{"compound": "thermal ALD of iridium on Ir(211) from cyclopentadienylbis(ethylene)iridium(I) with consecutive O₂ and H₂ pulses", "system": "doses: 10 Pa for 2 s then 100 Pa for 10 s then 100 Pa for 10 s, with 5 s purges", "method": "a mean-field microkinetic model on RPBE//rev-vdW-DF2 (worse than guessing on published processes)", "remark": "this model missed its lab check; every site acts as a step edge in the model; the precursor already loosens a ligand as it lands; the model has no sink for the precursor's carbon, so any that stays limits growth; self-limited growth", "net Ir deposition per ALD cycle at 100 °C [atoms/nm²]": 3.2}